| formula | space group | case | theory | remark | result |
|---|---|---|---|---|---|
| Si | Fd3̄m | Zr_Si at the extrinsic Frank partial, Burgers vector 1/3⟨111⟩, line along ⟨110⟩, fault plane (111), core structure: 5/7 ring, with every atom fourfold, one defect per 15.4 Å of line | r2SCAN meta-GGA | this method missed its lab check | defect–dislocation binding energy for q = 0, positive for attraction 2.22 eV |
| ZrO2 | P21/c | baddeleyite structure, axes a < b < c, β = 99°, in tension along [001], other stresses relaxed | r2SCAN meta-GGA | - | dilatation at 1% applied strain in tension 0.5 %; dilatation at 2.5% applied strain in tension 1.2 %; dilatation at 3.8% applied strain in tension 1.8 %; dilatation at 5% applied strain in tension 2.5 %; dilatation at 6.2% applied strain in tension 3.2 %; dilatation at 7.5% applied strain in tension 4.0 % |
| amorphous GaZnO_x (Ga/Zn = 1/5) | - | Zn atom (bonded to 4 O and 1 H; to 4 O without the defect; 1.78 Å from the defect) at an O vacancy holding one H (charge +1; as H on metal; the missing O was bonded to 1 Ga and 3 Zn; nearest metals Zn at 1.9 Å, Ga at 2.0 Å, Zn at 2.0 Å, Zn at 2.4 Å and Zn at 3.1 Å) | LAK on r2SCAN geometries | such values missed their lab check; a learned potential made the glass | QCC C_Q for Zn-67 21.4 MHz |
| the gas-phase ligand exchange Mo(CH2CHCH2)4 + BH3 → MoH(CH2CHCH2)3 + BH2CH2CHCH2 | - | - | transition-state theory with Eckart tunneling on r2SCAN-D4//ωB97X-D3(BJ) | not checked against measurements; the pair may be trapped as a complex | log10 k at 100 °C (high-pressure limit, k in cm³ molecule⁻¹ s⁻¹) -19.0; log10 k at 200 °C (high-pressure limit, k in cm³ molecule⁻¹ s⁻¹) -17.8; log10 k at 300 °C (high-pressure limit, k in cm³ molecule⁻¹ s⁻¹) -16.9; log10 k at 400 °C (high-pressure limit, k in cm³ molecule⁻¹ s⁻¹) -16.3 |